First-principles data

At the DFT (PBEsol) level, Ag2Al2SeS3 [C2] shows a bulk elastic modulus of 70 GPa.